Simulation summary

DFT-LDA run on sphalerite zinc(II) selenide, neutral V_Zn, 32-atom cell, Se-rich (remark: doubtful: it includes the strain energy of another functional's geometry) finished: formation energy E_f = 2.20 eV
r²SCAN+rVV10 run on Pt3PdGeSi3 (space group Pm, no. 6), neutral V_Pt (next to 1 Ge, 2 Pd, 2 Pt and 5 Si), 32-atom cell, from the pure elements (remark: doubtful: it includes the strain energy of another functional's geometry) finished: formation energy E_f = 2.38 eV
MACE-MPA-0 (machine-learned potential) run on Co2NiSi6 (space group I4/mmm, no. 139), neutral Si_Co, 45-atom cell, from the pure elements finished: formation energy E_f = 3.07 eV
DFT (PBEsol) run on Cs2NaAsO4 (space group P21/m, no. 11), neutral V_Na, 32-atom cell, from the pure elements finished: formation energy E_f = 4.20 eV
DFT (PBE) run on TiPN3 (space group Amm2, no. 38), neutral V_N (next to 1 P), 30-atom cell, from the pure elements (remark: doubtful: it includes the strain energy of another functional's geometry) finished: formation energy E_f = 1.63 eV
PW91 run on Ti3HfCN3 (space group R3m, no. 160), neutral N_C, 32-atom cell, from the pure elements (remark: doubtful: it includes the strain energy of another functional's geometry) finished: formation energy E_f = -2.01 eV
r2SCAN meta-GGA run on Sn4Si3GeO16 (space group Imm2), neutral O vacancy (site 6 of 8), 24-atom cell, from the pure elements (remark: doubtful: it includes the strain energy of another functional's geometry) finished: formation energy E_f = 4.59 eV
DFT (PBE) run on WMoN2 (space group P3m1, no. 156), neutral V_W (site 1 of 2), 32-atom cell, from the pure elements (remark: doubtful: it includes the strain energy of another functional's geometry) finished: formation energy E_f = -0.19 eV
PBE+D3 run on Rb2Li2SeS (space group P21/m, no. 11), neutral Se_i, 24-atom cell, from the pure elements (remark: doubtful: it includes the strain energy of another functional's geometry) finished: formation energy E_f = 0.93 eV
MACE-MPA-0 (machine-learned potential) run on InGa2Al3As2P4 (space group P1, no. 1), neutral Ga_Al (site 2 of 3), 36-atom cell, from the pure elements finished: formation energy E_f = 0.35 eV
MACE-MPA-0 (machine-learned potential) run on InPS4 (space group I-4, no. 82), neutral S_i, 30-atom cell, from the pure elements finished: formation energy E_f = 0.87 eV
DFT (PBEsol) run on Nb3CN2 (space group P-6m2), neutral N-on-C antisite, 24-atom cell, from the pure elements finished: formation energy E_f = -2.24 eV
rVV10 run on AgCuI2 (space group P3m1, no. 156), neutral V_I (next to 1 Ag and 3 Cu), 36-atom cell, from the pure elements (remark: doubtful: it includes the strain energy of another functional's geometry) finished: formation energy E_f = 4.05 eV
DFT (PBEsol) run on InAlAsSb (space group R3m, no. 160), neutral V_Al, 28-atom cell, from the pure elements finished: formation energy E_f = 0.95 eV
DFT (PBEsol) run on Cd3Zn3S5Se (space group P3m1, no. 156), neutral V_Zn (next to 3 S and 1 Se), 36-atom cell, from the pure elements finished: formation energy E_f = 3.79 eV
DFT (PBEsol) run on Sc4GaAl3N8 (space group Pm, no. 6), neutral V_N (next to 2 Ga and 4 Sc), 32-atom cell, from the pure elements finished: formation energy E_f = 3.42 eV
MACE-MPA-0 (machine-learned potential) run on HfZrN2 (space group P-6m2), neutral Hf vacancy, 36-atom cell, from the pure elements finished: formation energy E_f = 3.49 eV
DFT-LDA run on Cd2Hg3ZnTe6 (space group P3m1, no. 156), neutral Cd_Hg (site 2 of 3), 36-atom cell, from the pure elements (remark: doubtful) finished: formation energy E_f = -0.43 eV
MACE-MPA-0 (machine-learned potential) run on BaSr2Ti3O9 (space group P-3m1, no. 164), neutral V_Sr, 30-atom cell, from the pure elements finished: formation energy E_f = 8.11 eV
r²SCAN+D3(BJ) run on Bi6Te5Se (space group P3m1, no. 156), neutral N_i, 36-atom cell, from the pure elements (remark: doubtful: it includes the strain energy of another functional's geometry) finished: formation energy E_f = 2.52 eV
PET-OMat-S (machine-learned potential) run on Li2TaNbO6 (space group R3, no. 146), neutral V_Li (site 2 of 2), 40-atom cell, from the pure elements finished: formation energy E_f = 4.17 eV
MACE-MPA-0 (machine-learned potential) run on ZrTa7C8 (space group I4/mmm), neutral C vacancy (site 3 of 4), 32-atom cell, from the pure elements finished: formation energy E_f = 0.53 eV
PET-OMat-S (machine-learned potential) run on Cd2SSe (space group P3m1, no. 156), neutral S_i, 36-atom cell, from the pure elements finished: formation energy E_f = 1.22 eV
DFT (PBEsol) run on Sn2GeSi5 (space group P-42m, no. 111), neutral V_Si (next to 1 Ge, 1 Si and 2 Sn), 32-atom cell, from the pure elements finished: formation energy E_f = 1.96 eV
PET-OMat-S+D3(BJ) (machine-learned potential) run on In4Se3S (space group P3m1), neutral S vacancy, 32-atom cell, from the pure elements finished: formation energy E_f = 2.61 eV
DFT (PBEsol) run on MgZn2O3 (space group Cm, no. 8), neutral Zn_Mg (site 2 of 2), 36-atom cell, from the pure elements (remark: doubtful: it includes the strain energy of another functional's geometry) finished: formation energy E_f = 2.45 eV
DFT (PBEsol) run on Al2PAs (space group Cm, no. 8), neutral V_As (site 3 of 3), 48-atom cell, from the pure elements finished: formation energy E_f = 3.81 eV
PET-OMat-S (machine-learned potential) run on MoReSn2S8 (space group P3m1, no. 156), neutral V_S (site 1 of 8), 36-atom cell, from the pure elements (remark: doubtful: it includes the strain energy of another functional's geometry) finished: formation energy E_f = 0.67 eV
PET-MAD-S 1.6 (machine-learned potential) run on ditantalum silicide (space group I4/mcm, no. 140), neutral H_i, 24-atom cell, Ta-rich finished: formation energy E_f = 0.19 eV
DFT-LDA run on SnSi4Ge5 (space group Cm), neutral Si-on-Ge antisite (site 4 of 5), 30-atom cell, from the pure elements finished: formation energy E_f = 0.03 eV
DFT-LDA run on caesium dichloroiodide (space group R-3m, no. 166), neutral Cl_i, 32-atom cell, from the pure elements finished: formation energy E_f = 1.13 eV
PET-MAD-S 1.6 (machine-learned potential) run on silicon carbide (space group C2, no. 5), neutral V_Si (site 2 of 3), 30-atom cell, C-rich finished: formation energy E_f = 1.34 eV